Na2ZnPo2 in Ibam by r²SCAN shifted to the HSE06 gap + spin-orbit coupling → index of refraction along a at a wavelength of 589 nm 3.10, RI at 589 nm (along b) 3.29, refractive index n in the crystallographic c direction at λ = 589 nm 3.48
C$_{16}$H$_{38}$I$_{2}$N$_{4}$O$_{2}$ in P-1, #2 by r²SCAN+rVV10 shifted to the HSE06 gap → refractive index n at 34° from [010] (λ = 589 nm) 1.66, 589 nm refractive index along an indicatrix axis inclined at 38° to a 1.71, refractive index at 589 nm at 44° to the c axis 1.75
Na3Ca2EuBiSb2 in Amm2 by r²SCAN+rVV10 shifted to the HSE06 gap → index of refraction along a at a wavelength of 589 nm 3.23, RI at 589 nm (along b) 3.13, refractive index n in the crystallographic c direction at λ = 589 nm 3.13
Dy2GeTaN5 in Cmc21 by r²SCAN shifted to the HSE06 gap → index of refraction along a at a wavelength of 589 nm 3.19, RI at 589 nm (along b) 3.04, refractive index n in the crystallographic c direction at λ = 589 nm 2.95
C$_{10}$H$_{22}$N$_{4}$S$_{2}$ in P2$_{1}$/c, #14 by r²SCAN+rVV10 shifted to the HSE06 gap → refractive index at 589 nm at 25° to the c axis 1.59, RI at 589 nm (along b) 1.71, 589 nm refractive index along an indicatrix axis inclined at 10° to a 1.78
CrGeS$_{3}$ in P2$_{1}$/m, #11 by r²SCAN+rVV10 shifted to the HSE06 gap → refractive index n in the crystallographic c direction at λ = 589 nm 4.06, RI at 589 nm (along b) 5.09, index of refraction along a at a wavelength of 589 nm 5.56
Zn$_{2}$K$_{2}$TeO$_{6}$ in C2/m, #12 by r²SCAN shifted to the HSE06 gap → refractive index along c* at a wavelength of 589 nm 1.74, index of refraction along a at a wavelength of 589 nm 1.81, RI at 589 nm (along b) 1.81
V$_{3}$Ti$_{2}$KO$_{12}$ in R-3c, #167 by r²SCAN shifted to the HSE06 gap → RI at 589 nm (polarization ⊥ c) 2.18, refractive index n in the crystallographic c direction at λ = 589 nm 2.19
In12Ga4Ir2O15 in Pnn2 by r²SCAN shifted to the HSE06 gap → index of refraction along a at a wavelength of 589 nm 2.80, RI at 589 nm (along b) 2.87, refractive index n in the crystallographic c direction at λ = 589 nm 2.60
AlMg$_{2}$NaS$_{4}$ in I-42m, #121 by r²SCAN shifted to the HSE06 gap → RI at 589 nm (polarization ⊥ c) 2.02, refractive index n in the crystallographic c direction at λ = 589 nm 2.03
RuAs4 in P-1 by r²SCAN shifted to the HSE06 gap → refractive index n at 37° from [010] (λ = 589 nm) 4.66, 589 nm refractive index along an indicatrix axis inclined at 27° to a 5.07, refractive index at 589 nm at 21° to the c axis 5.43
chromium vanadate (CrVO$_{4}$) in Imma, #74 by r²SCAN+U shifted to the HSE06 gap → index of refraction along a at a wavelength of 589 nm 2.81, RI at 589 nm (along b) 2.88, refractive index n in the crystallographic c direction at λ = 589 nm 2.49